DFT results

Crystal & Space group & Method & ΔE$_{f}$ [eV/atom] & observed \\
\hline
MgCd$_{3}$S$_{4}$ & R$\bar{3}$m & SevenNet-l3i5 (machine-learned potential) & -0.72 & - \\
chalcopyrite silver indium selenide & I$\bar{4}$2d & r2SCAN & -0.53 & formation enthalpy = -241.8 kJ/mol \\